Simulation summary

Task: estimate the CCSD(T)//ωB97X-D3(BJ) result for the gas-phase dissociative ionization e⁻ + Rh(CO)(N2) → Rh(CO) + N2⁺ + 2 e⁻ (remark: not checked against measurements; some of this molecule's thresholds have a large triples correction).
Answer: thermochemical threshold energy at 0 K 16.38 eV

Q: What does transition-state theory on r²SCAN+rVV10 give for the reaction MoCl5 → MoCl4* + Cl* at a full inhibitor layer of aniline (bound by aniline → C6H6N* + H*; 4.5 per nm²) on pristine C54-TiSi₂(001) (in-plane cell area 1.57 nm², pressure of the gas 10 Pa) (remark: not checked against measurements; from a constrained structure, not a true saddle; other bonds change too; the adsorbed precursor is ionized, so this holds only at about one per cell; the inhibitors move aside, over an unknown barrier; the slab has a lower form; the top may be a constrained point on the way into the layer; with estimated vibrations)?
A: The log10 of the prefactor of the reaction from the adsorbed state in s⁻¹ (400 °C) is 12.6 and the log10 of the rate constant of the reaction from the adsorbed state in s⁻¹ (400 °C) is -5.6.

Q: What does r²SCAN + a Boltzmann size-effect model give for δ-Ni₃Sb ((010) top surface, in-plane current perpendicular to [100], single crystal, fully diffuse surfaces, setting with a < b) (remark: not checked against measurements; its bulk resistivity comes from a calculation that missed its lab check)?
A: The thin-film resistivity at 295 K (5 nm thick) is 20.7 μΩ cm, the thin-film resistivity at 295 K (10 nm thick) is 16.0 μΩ cm and the thin-film resistivity at 295 K (20 nm thick) is 13.6 μΩ cm.

Task: estimate the rev-vdW-DF2 result for the reaction of adsorbed NH₃ with adsorbed O to form adsorbed NH₂ and OH on silicon-terminated RhSi(011) (MnP-type structure with b < a < c) (remark: this method missed its lab check; a lower minimum lies just before the saddle; the top lies below the separated reactants or products).
Answer: activation barrier from the separately adsorbed reactants -0.58 eV

Q: What does rev-vdW-DF2 give for O adatom on the Mo(110) surface with an initial CO areal density of 7.1 nm⁻² (cell cross-section 1.12 nm^2) (remark: this method missed its lab check on clean surfaces)?
A: The formation energy (against H2O(g) and H2(g)) is -1.61 eV and the change in adsorption energy from the clean surface (positive if weaker) is 0.22 eV.

Q: What does B2GP-PLYP-D3(BJ)//ωB97X-D3(BJ) give for dissociative attachment of an electron to an isolated Co(OAc) molecule yielding OAc⁻ and atomic Co (remark: not checked against measurements; spin-contaminated; an electronic state is unsure)?
A: The thermochemical threshold energy at 0 K is 0.13 eV.

Q: What does LAK on r²SCAN geometries give for a Ga atom (neighbours O at 1.84, 1.85 and 1.87 Å; nearest metal Ga at 2.75 Å; 1.77 Å from the defect) with the most spin in its sphere at an O vacancy (charge +1; the missing O was bonded to 2 In and 2 Ga; nearest metals Ga at 1.8 Å, In at 2.1 Å, In at 2.2 Å, Ga at 2.5 Å and Ga at 3.8 Å) in amorphous oxide of In and Ga in the atomic ratio 1:2 (remark: a learned potential made the glass; this form is never the stable one in HSE06)?
A: The net s spin on the atom (in its PAW sphere) is 0.079 electrons, the net p spin on the atom (in its PAW sphere) is 0.091 electrons and the net d spin on the atom (in its PAW sphere) is 0.012 electrons.

Q: What does scalar-relativistic CCSD(T) give for a single gas-phase pair of neutral C and Ta atoms (spin-polarized (unrestricted), lowest state found) (remark: unlike r2SCAN's)?
A: The net number of unpaired spins (1 Å apart) is 1.

Task: estimate the optB88-vdW//rev-vdW-DF2 result for the decomposition of chemisorbed or physisorbed Co(CH₂CHCH₂)(CO)₃ to surface-bound Co(CH₂CHCH)(CO)₃ and H on Co/Si-terminated CoSi(100) (remark: the same calculation in rev-vdW-DF2 missed its lab check).
Answer: activation barrier from the adsorbed reactant 0.54 eV and energy of the transition state relative to the gas-phase reactant -1.40 eV

Task: estimate the r²SCAN+rVV10 result for an m-phase (P21/c) ZrO₂(001) capacitor with Ru(0001) top and bottom electrodes shorted together (8 cation planes thick, clamped to the polar phase's lattice, twofold axis a along the polar phase's long axis, hcp Ru strained to fit the film, abrupt single-domain model, at the narrower of its two interfaces) (remark: not checked against measurements; the electrode is strained by up to 5.5%).
Answer: areal density of contacts from the film's O to the electrode's Ru 11.3 per nm², shortest length of contacts from the film's O to the electrode's Ru 2.11 Å, mean length of contacts from the film's O to the electrode's Ru 2.18 Å, areal density of contacts from the film's Zr to the electrode's Ru 27.5 per nm², shortest length of contacts from the film's Zr to the electrode's Ru 2.89 Å and mean length of contacts from the film's Zr to the electrode's Ru 3.34 Å

Q: What does r²SCAN+rVV10 give for HfBr₄/a-SiO₂ (dried surface, strained exposed Si, 1.4 free OH nm⁻²) (undissociated, 0.69 molecules/nm²) (remark: one small patch, and a learned potential made the glass; the surface is metastable, as it has a lower form; at best metastable, as a reacted form is lower in r2SCAN+rVV10)?
A: The shortest bond from adsorbate Hf to surface O is 2.29 Å, the shortest hydrogen bond (O-H···Br, from the surface's H to the acceptor) is 2.53 Å and the largest change in Br-Hf bond length on adsorption is 0.073 Å.

Q: What does CCSD(T)//ωB97X-D3(BJ) give for the loss of SH from Hf(SH)₄ to give Hf(SH)₃ in the gas phase (remark: not checked against measurements)?
A: The bond dissociation energy at 0 K is 4.12 eV.

Task: estimate the hybrid DFT (HSE06) result for the Hᵢ–Ga_Si center in zinc-blende Si₀.₅Ge₀.₅ (space group F-43m) (ordered alloy, ground-state structure in each charge state) (remark: the pair may not be bound; not checked against measurements).
Answer: change in formation energy at a hydrostatic volume change of -1.5% (charge -2, Fermi level at the valence band top) 47 meV, change in formation energy at a hydrostatic volume change of +1.5% (charge -2, Fermi level at the valence band top) -51 meV and change in formation energy at -1% strain under uniaxial stress along [110] in the most favourable orientation (charge -2, Fermi level at the valence band top) -134 meV

Task: estimate the harmonic transition-state theory on optB88-vdW//rev-vdW-DF2 result for the formation of C* and CCCCC* from open-chain C6* on the Si-terminated CoSi₂(111) slab (chain-C6: a chain of bare carbon atoms) (remark: the same calculation in rev-vdW-DF2 missed its lab check on barriers; the surface itself rearranges).
Answer: log10 of the forward rate constant in s⁻¹ (200 °C) 0.9, log10 of the forward rate constant in s⁻¹ (300 °C) 3.1 and log10 of the forward rate constant in s⁻¹ (400 °C) 4.6

Q: What does r²SCAN+rVV10 give for a shorted capacitor of tetragonal (P4mm) PbTiO3 (001) between RuO2-ended SrRuO3(001) electrodes (13 cation planes thick, ending in PbO, cubic perovskite SrRuO3 strained to fit the film, abrupt single-domain model, planes counted from the interface that the polarization points away from) (remark: not checked against measurements)?
A: The density of states at the Fermi level in cation plane 7 is 2e-06 per eV per cation, the density of states at the Fermi level in cation plane 8 is 4e-05 per eV per cation, the density of states at the Fermi level in cation plane 9 is 5e-05 per eV per cation, the density of states at the Fermi level in cation plane 10 is 0.0012 per eV per cation, the density of states at the Fermi level in cation plane 11 is 0.0028 per eV per cation and the density of states at the Fermi level in cation plane 12 is 0.021 per eV per cation.

Q: What does HSE06 ΔSCF on r²SCAN geometries give for the V_O–Mg_In center in bixbyite In₂O₃ (space group Ia-3) (charge +1, on the In site with 6 O at 2.13 to 2.23 Å, atom: In with 5 O at 2.09 to 2.15 Å, 2.4 Å from the defect) (remark: such values missed their lab check, which had only other elements)?
A: The core-level In 3d binding-energy shift (relative to the same site in the perfect crystal) is 0.88 eV and the core-level In 3d binding-energy shift (relative to the mean over In's sites in the perfect crystal) is 0.83 eV.

Task: estimate the r²SCAN+rVV10 result for the etch step (*Si)Ge(OH)3 → *Si(OH) + Ge(OH)2(g) (Ge(OH)2 leaving) on Si(111) capped by a monolayer of H, one on each topmost Si (1.15 nm^2 surface supercell) (remark: this method missed its lab check on barriers).
Answer: activation barrier 1.08 eV and reverse barrier (from the adsorbed products) 0.98 eV

Task: estimate the DFT (PBEsol) result for anatase GeO2 (stress-free) (remark: the same calculation in r2SCAN+rVV10 missed its lab check).
Answer: energy relative to the rutile phase 216.1 meV per formula unit

Task: estimate the RPBE//rev-vdW-DF2 result for the reaction IrO(Cp)* → IrO* + (Cp)* on Ir(111).
Answer: activation barrier from the adsorbed reactant 0.52 eV

Task: estimate the r²SCAN+rVV10 result for the reaction [C4H7O]* + Mo(PhEt)2 → [C4H7O]Mo(PhEt)* + PhEt (Mo(PhEt)2 = bis(ethylbenzene)molybdenum) at a full inhibitor layer of butanal (bound by butanal → C4H7O* + ½ H2; 4.0 per nm²) on bare W(110) slab (simulation cell cross-section 1.48 nm²) (remark: not checked against measurements; the separated products may be too high).
Answer: reaction energy (from the separated reactants to the separated products) 1.26 eV

Q: What does r²SCAN+rVV10 give for perovskite SrTiO3 with 1 Ba for Sr in 4 formula units ((001) film clamped to the lattice of LaNiO3, space group Cmm2, pseudocubic axes a ≤ b) (remark: this method missed its lab check; for one orientation of the dopants; the cell is polar, so this may be a frozen ferroelectric's response; r2SCAN+rVV10 missed a lab check of how strain shifts anatase's soft mode; omits the quantum motion that keeps real SrTiO3 non-polar)?
A: The soft-mode frequency along a is 173 cm-1, the soft-mode frequency along b is 84 cm-1, the soft-mode frequency along c is 77 cm-1, the soft-mode share of the ionic permittivity along a is 0.13, the soft-mode share of the ionic permittivity along b is 0.22 and the soft-mode share of the ionic permittivity along c is 0.37.

Q: What does DFT (r2SCAN) give for orthorhombic Pca2_1 HfO₂ with Al and Sc on 6.25% and 6.25% of the cation sites and compensating V_O on 3.12% of the O sites (unstressed, disorder represented by a single Hf₂₈Al₂Sc₂O₆₂ quasirandom cell)?
A: The mean static permittivity (at fixed strain) is 31.9, the static permittivity along the long axis a (at fixed strain) is 19.9, the static permittivity along b (at fixed strain) is 28.2 and the static permittivity along the polar axis c (at fixed strain) is 47.7.

Q: What does transition-state theory on rev-vdW-DF2//r²SCAN+rVV10 give for the reaction [C4H9O3P]H* + RuCp2 → [C4H9O3P]Ru(C5H5)* + CpH (RuCp2 = bis(cyclopentadienyl)ruthenium) at a full inhibitor layer of butylphosphonic acid (bound by BuPO3H2 → PC4H10O3* + ½ H2; 5.4 per nm²), less one molecule per cell, on bare Cu(111) (1.48 nm² cell, gas at 10 Pa) (remark: not checked against measurements; a higher saddle may lie on the way; from a constrained structure, not a true saddle; the product can fall back, so it assumes a further step that takes 1 s; the reference layer relaxed to a lower form; with estimated vibrations)?
A: The log10 of the net rate per site in s⁻¹, ignoring competing reactions (150 °C) is -37.6, the log10 of the net rate per site in s⁻¹, ignoring competing reactions (250 °C) is -30.1 and the log10 of the net rate per site in s⁻¹, ignoring competing reactions (350 °C) is -24.8.

Task: estimate the DFT (r2SCAN) result for co-substituted orthorhombic HfO₂ (space group Pbcn, No. 60) with cation-site occupancies of 3.12% La and 3.12% Sc and 1.56% of the O sublattice unoccupied to balance the charge (unstressed, disorder represented by a single Hf₃₀LaScO₆₃ quasirandom cell) (remark: not checked against measurements).
Answer: energy relative to the polar Pca21 phase 33.7 meV per formula unit

Task: estimate the ωB97M-V//ωB97X-D3(BJ) result for the In(NCO)⁻ + NCO dissociation channel of gas-phase In(NCO)₂⁻ (remark: not checked against measurements).
Answer: dissociation energy at 0 K 4.63 eV

Task: estimate the DFT (r2SCAN) result for polar orthorhombic (Pca21) ZrO2 with Zn on 3.12% of the cation sites and compensating vacancies on 1.56% of the O sites ((111) film at +2% biaxial strain, one quasi-random Zr31ZnO63 cell) (remark: not checked against measurements).
Answer: lattice constant a 5.338 Å, lattice constant b 5.111 Å and lattice constant c 5.135 Å

Q: What does r²SCAN-D4/SMD//B3LYP-D4 with no outer waters give for [TaO(OH)₃(H₂O)₂](aq) + C₄H₆O₆ ⇌ [Ta(C₄H₄O₆)(OH)₃(H₂O)](aq) + 2 H₂O (ligand, in any protonation state: L-tartrate) (remark: not checked against measurements, and ωB97M-V/SMD's mean absolute error on binding constants is 8.1 log units)?
A: The log10 of the equilibrium constant at 25 °C is 12.5.

Task: estimate the PBEsol on r²SCAN+rVV10 geometries result for (In + Sb)-doped rutile TiO₂ (8-f.u. cell, Ti sites substituted with 1 In and 1 Sb) (minimum-energy configuration among those examined, no residual stress, sp. gr. Cm, rutile parent-cell axes (a ≤ b)) (remark: not checked against measurements).
Answer: mean Born effective charge of Ti along a 5.72 e, mean Born effective charge of Ti along b 5.72 e, mean Born effective charge of Ti along c 7.11 e, mean Born effective charge of Sb along a 5.89 e, mean Born effective charge of Sb along b 5.89 e and mean Born effective charge of Sb along c 5.28 e

Q: What does r²SCAN+rVV10 on rescaled PBEsol geometries give for F atom adsorption on the (0001) surface of hexagonal Ru (space group P6₃/mmc) (F adsorbed at the close-packed B-type step ({111}-like microfacet) and coordinated to 2 edge Ru, one adsorbate per 8.1 Å of step, unreconstructed stepped (01-19) surface, alternating A- and B-type steps, average terrace width 10.5 Å) (remark: not checked against measurements)?
A: The energy relative to its best terrace site is -0.43 eV.

Task: estimate the DFT (r2SCAN) result for Y on Hf's site in monoclinic HfO2 (space group P21/c) (charge -1) (remark: such values missed their lab check).
Answer: initial-state O 1s binding-energy shift from the perfect crystal (one atom 4.6 Å from the defect's centre) -0.33 eV

Q: What does PBEsol (partly with r²SCAN force constants) + T-matrix and Boltzmann transport give for interstitial Li in wurtzite ZnO (space group P63mc) (charge +1, no free-carrier scattering, averaged over directions) (remark: the same calculation in r2SCAN missed its lab check on dopants that give free carriers; the defect's scattering is probably a little low)?
A: The threshold defect concentration (lowering the lattice thermal conductivity at 300 K by 10%) is 3.5e+19 cm⁻³ and the threshold defect concentration (lowering the lattice thermal conductivity at 300 K by 50%) is 5.3e+20 cm⁻³.

Q: What does r²SCAN + T-matrix and Boltzmann transport give for Mn on Si's site in beta-Si3N4 (space group P63/m) (charge -2, 5 unpaired electrons, no free-carrier scattering, 1e20 defects/cm³, averaged over directions) (remark: this method missed its lab check on dopants that give free carriers; the defect's scattering is probably a little low; leaves out scattering by the defect's spin or reorientation; may not be converged in the phonon mesh; this method makes the pure crystal's conductivity far too high)?
A: The added thermal resistivity at 300 K is 8.7 m K/kW.